Computed values

Compound  Space group  Case  Method  Remark  Result
TaMoReS6  Cm, monoclinic  isolated sheet, thickness 1 layer  PBEsol+DMFT  -  largest lasting moment of a d shell in the paramagnet 0.053 μB; largest instantaneous moment of a d shell 1.709 μB
NbTe5  Cmcm  -  r2SCAN+D3(BJ)  -  energy of formation -0.25 eV per atom
Sn3Ge5  Cm, monoclinic  substitutional Sb impurity at the Sn site (site 3 of 3), site fraction 1/12  vdW-DF3-opt2  doubtful: it includes the strain energy of another functional's geometry  substitution energy 0.45 eV
IrSn2  Fm-3m  Be substituting for Sn, 6.25% Be  DFT-LDA  -  density of states within about 0.4 eV of the Fermi level 0.489 states/eV per atom
Cs2NiCl5  I4mm, tetragonal  -  DFT (r2SCAN)  -  elastic constant C33 19.11 GPa; elastic constant C44 7.79 GPa; largest spin moment on one atom 0.851 μB; Poisson's ratio (Hill average) 0.282; longitudinal speed of sound in a polycrystal 2.518 km/s; transverse speed of sound in a polycrystal 1.388 km/s
Ba5ZnIn2  -  (010)-oriented film, thickness t ≈ 7 Å (ordered-cell indices)  DFT (PBEsol)  -  density of states within about 0.2 eV of the Fermi level 0.859 states/eV per atom
AlB3N4  R3m  (11-20) surface, 5.4 Å film  DFT (r2SCAN)  -  electron affinity 2.01 eV
LiBa2CuP2  P-6m2, hexagonal  (11-20)-oriented surface, 10.7 Å thin film  r2SCAN+D3(BJ)  -  electron affinity 2.09 eV
VSn2TaTe7Se  Pm, monoclinic  -  r2SCAN+D3(BJ)  -  volume 29.1 Å³ per atom
copper aluminum ditelluride  I-42d, tetragonal  substitutional Cr impurity at the Al site, site fraction 1/8  optB88-vdW  -  net spin moment of the cell 3 μB; largest spin moment on one atom 3.723 μB
Ca2ZnSi  Fm-3m, cubic  -  DFT (r2SCAN)  -  density of states within about 0.4 eV of the Fermi level 0.274 states/eV per atom
Er4Co4BC3  Fmmm, orthorhombic  -  DFT (PBEsol)  -  net moment 1.10 μB per atom